DFT results

With HSE06 on r²SCAN geometries, we obtain for Si-site Al at the 30° C-core Shockley partial in carborundum (SiC) (F-43m) (Burgers vector 1/6⟨112⟩, line along ⟨110⟩, glide plane (111), core structure: glide set, with its core atoms paired along the line, one defect per 12.3 Å of line) (remark: the same calculation in r2SCAN missed its lab check in Si) a dislocation binding energy for a Fermi level 0.53 eV above the valence band maximum, positive if attractive of 0.42 eV and a dislocation binding energy for a Fermi level 2.23 eV above the valence band maximum, positive if attractive of 0.42 eV. With dielectric-dependent r²SCAN hybrid on r²SCAN geometries, we obtain for N on P's site at the P core of the 90° Shockley partial in InP (F-43m) (Burgers vector 1/6⟨112⟩, line along ⟨110⟩, glide plane (111), core structure: glide set, with the double-period reconstruction, one defect per 16.7 Å of line) (remark: the same calculation in r2SCAN missed its lab check in Si) a segregation energy to the dislocation for charge state 0, sign chosen so that positive means attraction of 0.72 eV.